First-principles data

PBEsol predicts that cubic VCo2 [#227] has a formation enthalpy of -0.06 eV/atom.